We ran WC on CsLaS2 [R3m, No. 160] and found that its mean atomic volume is 31.7 Å^3/atom.